BaZn2(PO4)2 [P21/c], N_{O}, Wyckoff 4e, x = 0.23, y = 0.08, z = 0.8 | r2SCAN with HSE06 band edges | ε(0/+1) − E_v 1.11 eV | E_c − ε(0/+1) 5.00 eV | ε(−1/0) − E_v 2.89 eV | E_c − ε(−1/0) 3.22 eV
cubic scandium(III) fluoride, Ce_{Sc} | r2SCAN with HSE06 band edges | emission linewidth at 300 K for hole capture by the 0 charge state 0.88 eV
Bi4Ta2O11 (bismuth tantalum oxide) [P-1], pair of Bi_Ta and Ta_Bi antisite defects, charge: 0 | r2SCAN meta-GGA | ΔE for site exchange of a nearby atom pair 2.04 eV
hafnium zirconate [Pc], Ga_{Hf}-Ti_{Hf}, alloy in an ordered configuration | r2SCAN meta-GGA (remark: the host may rearrange around Ga_Hf–Ti_Hf(+1); the host may rearrange around Ga_Hf(+1)) | E_bind (Ga_{Hf}^+1 + Ti_{Hf}^0 -> (Ga_{Hf}–Ti_{Hf})^+1, energy cost of separating the pair) 0.30 eV
KMgP3O9 [P-6c2], F_{O}, Wyckoff position 12l (0.07, 0.41, 0.12) | r2SCAN with HSE06 band edges | emission linewidth at 300 K for hole capture by the -1 charge state 0.91 eV
SrZn2F6 (strontium zinc fluoride) [P-31m], (10-10) face, outermost layer 2 F, subsurface Zn, from the bulk band edges | HSE06 hybrid DFT | EA 2.23 eV
ErCo3Si2 (erbium cobalt silicide) [Imma], V_{Er}^0, erbium chemical potential at its upper limit | r2SCAN meta-GGA | formation enthalpy 4.82 eV
Sc-Ir-Ga compound Sc3IrGa5 [P-62m], (10-11) face, outermost layer Ga, subsurface Sc | r2SCAN meta-GGA | workfunction 3.85 eV
cubic scandium sesquioxide [Ia-3], Al_{Sc}-V_{Sc} | HSE06 hybrid DFT (remark: the host may rearrange around Al_Sc–v_Sc(+1); another spin is within 0.1 eV) | spin magnetic moment in the +1 charge state 0 μ_B
EuAu3(CN)6·3H2O [P63/mcm], (10-10) face, outermost layer a half layer of Au, subsurface 2 H | r2SCAN+rVV10 | magnetization integrated within the sphere around each topmost Eu atom 6.11 μ_B
Ba2OSe [Pmn21], V_{Se} | r2SCAN+rVV10 with HSE06 band edges (remark: further charges may be stable) | ZPL position for hole capture by a center of charge +1 1.47 eV | Franck-Condon shift d_FC for capture of a hole by a center of charge +1 0.57 eV | mean phonon energy of the q → q + 1 hole-capture transition with q = +1 25 meV | lower bound on the Huang–Rhys factor S for hole capture in charge state +1 23.3 | classical barrier height E_b for nonradiative h⁺ capture at q = +1 0.35 eV | peak emission energy E_em for hole capture at charge +1 (if radiative) 0.90 eV
Ni0.5Co1.5GeO4 [Fd-3m], randomly substituted solid solution | r2SCAN+U | mixing energy 1.4 meV per atom | regular-solution interaction parameter 0.026 eV per shared site | net magnetic spin moment μ_spin 0.79 μ_B/atom | density 5.88 g cm⁻³ | excess volume relative to Vegard's law 0.0 %
c-diindium trioxide, C_{O}-W_{In} | HSE06 hybrid DFT (remark: C_O–W_In(+6) has rearranged away from the named sites; the host may rearrange around C_O–W_In(+6); C_O–W_In(+6) may not be converged; C_O–W_In(+5) has rearranged away from the named sites; the host may rearrange around C_O–W_In(+5); C_O–W_In(+5) may not be converged; a level of C_O–W_In may be missing) | ε(+5/+6) − E_v 1.11 eV | E_c − ε(+5/+6) 1.49 eV
lanthanum zirconium oxide pyrochlore, Al_{Zr} | HSE06 hybrid DFT | ε(+2/+3) − E_v 1.31 eV | E_c − ε(+2/+3) 4.30 eV
beta-silver bismuth diselenide, F_{Se} | r2SCAN with HSE06 band edges | ε(0/+1) − E_v 0.72 eV | E_c − ε(0/+1) 0.00 eV
cubic dimagnesium germanide, Al_{Mg}, growth conditions giving the lowest defect formation energy | r2SCAN with HSE06 band edges | midgap formation energy 0.29 eV
Bi3AuO6 (bismuth gold oxide) [P2/m], (10-1) face, outermost layer a half layer of Bi, subsurface 2 O | r2SCAN meta-GGA | E_surf 0.37 J/m^2
LuYO2(O2) [Cm], N_{O}, 2a (0.59, 0, 0.78) | r2SCAN with HSE06 band edges (remark: further charges may be stable) | 300 K emission peak width (FWHM) for capture of a CBM electron by the 0 charge state 0.73 eV
beryllium monoxide [P42/mnm], (110) face, outermost layer a half layer of Be2O2, subsurface Be | r2SCAN meta-GGA | Δz of surface Be (positive away from the slab center) -0.31 Å | Δz of surface O (positive away from the slab center) -0.12 Å
AgCd2GaSe4 (silver cadmium gallium selenide) [I-42m], Ga_{Cd}, growth conditions giving the lowest defect formation energy | r2SCAN+rVV10 with HSE06 band edges | midgap formation energy 0.17 eV
BiMnO(PO4) [P21/c], (10-1) surface, ending in O over O, O and BiMn, from the bulk band edges | r2SCAN+U | VBM depth below vacuum 5.53 eV
Zr2ON2 [P1], V_{Zr}^0, under Zr-rich growth conditions, 1a site at x = 0.0, y = 0.5, z = 0.49 | r2SCAN meta-GGA | energy of formation with atoms fixed at their unrelaxed positions 13.87 eV | ΔM_tot 2 μ_B
C6H12O2 [P-1], H vacancy, site 2i at 0.13 0.22 0.2 | r2SCAN+rVV10 with HSE06 band edges | ε(0/+1) − E_v 1.69 eV | E_c − ε(0/+1) 5.43 eV | ε(−1/0) − E_v 6.41 eV | E_c − ε(−1/0) 0.71 eV
Sr2Bi2O7 (strontium bismuth oxide) [Imma], (001) face, outermost layer a half layer of O, subsurface a half layer of Sr2Bi2, a half layer of O and O | r2SCAN meta-GGA | directionally averaged tensile surface stress 0.1 N/m